* Ge2Si [C2221], neutral Ge on the Si site (Ge_Si), 24-atom cell: r2SCAN computed max. energy gap near E_F 1.053 eV, computed gap between the highest occupied and lowest unoccupied levels 1.053 eV
* ordered YSc0.5Ga0.5N2 (0 1 0) [C2/m], 8.1 Å film: r2SCAN ionization potential 3.55 eV
* Mg3Cd3Se4Te2 [P1], neutral Te vacancy (next to 2 Cd and 2 Mg), 24-atom cell: r2SCAN mean outward displacement of first-shell atoms from the defect site -0.025 Å, largest displacement magnitude among host-lattice atoms 1.135 Å
* Mg5S4Se [I4/mmm]: HSE06 computed electronic band gap 3.52 eV
* NaAg2InCl6 [R3], substitutional Cd on the In site (Cd_In), 25% Cd: r2SCAN+D3(BJ) (remark: doubtful) total spin magnetic moment of the cell 0.250 μB, highest spin moment of any atom 0.035 μB
* RuPtNiAl3 [P4mm], neutral Ni vacancy, 24-atom cell, from the pure elements: HSE06 (remark: doubtful: it includes the strain energy of another functional's geometry) formation energy E_f 1.59 eV
* PtPd8Zn2 [C2/m]: r2SCAN shortest nearest-neighbor distance 2.705 Å
* Sc6Se5S [C2/m]: vdW-DF2 average DOS within approximately ±0.4 eV of the Fermi level 0.371 states/eV per atom
* HfNb2WN4 [P-6m2], neutral N self-interstitial (N_i), 32-atom cell, from the pure elements: r2SCAN formation energy E_f 2.75 eV
* NbW2MoS8 [Pmm2], neutral S on the W site (S_W) (site 1 of 2), 24-atom cell: HSE06+D3(BJ) average DOS within approximately ±0.4 eV of the Fermi level 0.241 states/eV per atom
* Cd2ZnSe3 (0 1 0) [Imm2], 6.3 Å film: HSE12 ionization potential 6.17 eV
* CoNi5 [Cmmm], (100) surface, 10.4 Å film: HSEsol (remark: doubtful: the run may have ended in a false, metastable or unconverged electronic or spin state) magnetization M 1.04 μ_B/atom
* ordered W0.25Mo0.75Ru (11-20) [P-6m2], 6.9 Å film: AM05 vacuum work function 3.73 eV
* Nb3MoS7Se [R3m], neutral S-site vacancy (V_S) (site 7 of 7), 36-atom cell: HSE06 average DOS within approximately ±0.4 eV of the Fermi level 0.398 states/eV per atom
* Ti6PdBi [Pm-3], neutral Pd-site vacancy (V_Pd), 32-atom cell, from the pure elements: r2SCAN+SOC (remark: doubtful: it includes the strain energy of another functional's geometry) formation energy E_f 4.70 eV
* SrInN (1 0 0) [P4/nmm], 5.8 Å film: HSE06 (remark: doubtful: this k-mesh is coarse for a metal) ionization potential 3.79 eV